Within transition-state theory on rev-vdW-DF2//r2SCAN+rVV10, bis(ethylcyclopentadienyl)ruthenium adsorbed on a full inhibitor layer of butanethiol (bound by BuSH → C4H9S* + ½ H2; 5.7 per nm²), less one molecule per cell, on (0001) face of ruthenium with atomic oxygen adsorbed in one of every four hcp hollows (2×2 periodicity) (1.76 nm² supercell, gas pressure 10 Pa) (remark: not checked against measurements; the reference layer relaxed to a lower form; with estimated vibrations) is found to have a log10(θ) at adsorption-desorption equilibrium for the intact molecule, 250 °C, reactions ignored of -9.9.

Within transition-state theory on optB88-vdW//r2SCAN+rVV10, MoO2Cl2 adsorbed on a full inhibitor layer of hexafluoroacetylacetone (enol) (bound by Hhfac → C5HO2F6* + ½ H2; 2.8 per nm²), less one molecule per cell, on bare TiN(100) slab (1.78 nm² supercell, gas pressure 10 Pa) (remark: not checked against measurements; its electronic state is in doubt; with estimated vibrations) is found to have a log10(θ) at adsorption-desorption equilibrium for the intact molecule, 400 °C, reactions ignored of 0.0.

MoF6 adsorbed on a full inhibitor layer of butanethiol (bound by BuSH → C4H9S* + ½ H2; 6.1 per nm²) on bare W(110) slab (1.48 nm² supercell, gas pressure 10 Pa) was studied in transition-state theory on r2SCAN+rVV10 (remark: not checked against measurements; each molecule is taken to wait as the bound ion; the adsorbed precursor is ionized, so this holds only at about one per cell; with estimated vibrations), where its log10(θ) at adsorption-desorption equilibrium for the intact molecule, 400 °C, reactions ignored equals -0.2.

Bis(N,N'-diisopropylacetamidinato)manganese adsorbed on methylated amorphous SiO2 (a model of SiOCH), with 2.8 Si-CH3 and 1.4 OH per nm² (1.45 nm² cell, gas at 10 Pa) was studied in transition-state theory on rev-vdW-DF2//r2SCAN+rVV10 (remark: not checked against measurements; one patch of a glass that a learned potential made; the slab may have a lower form), where its log10(θ) at adsorption-desorption equilibrium for the intact molecule, 250 °C, reactions ignored equals -6.9.

Within transition-state theory on HSE06-D3(BJ)//r2SCAN+rVV10, tricarbonyl(trimethylenemethane)ruthenium adsorbed on a full inhibitor layer of butanethiol (bound by BuSH + F* → C4H9S* + HF; 4.2 per nm²) on amorphous HfO2 with 6.7 F per nm² (1.19 nm² cell, gas at 10 Pa) (remark: not checked against measurements; one patch of a glass that a learned potential made; the slab has a lower form; with estimated vibrations) is found to have a log10(θ) at adsorption-desorption equilibrium for the intact molecule, 250 °C, reactions ignored of -7.9.

Within transition-state theory on rev-vdW-DF2//r2SCAN+rVV10, tricarbonyl(1,3-cyclohexadiene)ruthenium adsorbed on disordered RuO₂ layer on Ru(0001), with 3.8 OH per nm² (a model of ruthenium's native oxide) (1.57 nm² supercell, gas pressure 10 Pa) (remark: not checked against measurements; a lower, reacted state exists; its electronic state is in doubt; one patch of a glass that a learned potential made) is found to have a log10(θ) at adsorption-desorption equilibrium for the intact molecule, 250 °C, reactions ignored of -7.1.

Within transition-state theory on optB88-vdW//r2SCAN+rVV10, MoF6 adsorbed on a full inhibitor layer of butanal (bound by butanal → C4H7O* + ½ H2; 5.9 per nm²) on bare Mo(110) (1.54 nm² cell, gas at 10 Pa) (remark: not checked against measurements; each molecule is taken to wait as the bound ion; the adsorbed precursor is ionized, so this holds only at about one per cell; with estimated vibrations) is found to have a log10(θ) at adsorption-desorption equilibrium for the intact molecule, 400 °C, reactions ignored of -0.7.

Within transition-state theory on r2SCAN+rVV10, (2,4-dimethylpentadienyl)(ethylcyclopentadienyl)ruthenium adsorbed on a full inhibitor layer of aniline (bound by aniline → C6H6N* + ½ H2; 5.4 per nm²) on bare Cu(111) slab (1.48 nm² supercell, gas pressure 10 Pa) (remark: not checked against measurements; with estimated vibrations) is found to have a log10(θ) at adsorption-desorption equilibrium for the intact molecule, 250 °C, reactions ignored of -10.8.

Within transition-state theory on r2SCAN+rVV10, tricarbonyl(trimethylenemethane)ruthenium adsorbed on a full inhibitor layer of ethanol (bound by EtOH + OH* → C2H5O* + H2O; 5.7 per nm²) on wurtzite CoO(0001) with 5.7 bridging OH per nm² (a model of cobalt's native oxide) (1.40 nm² cell, gas at 10 Pa) (remark: not checked against measurements; with estimated vibrations) is found to have a log10(θ) at adsorption-desorption equilibrium for the intact molecule, 250 °C, reactions ignored of -10.8.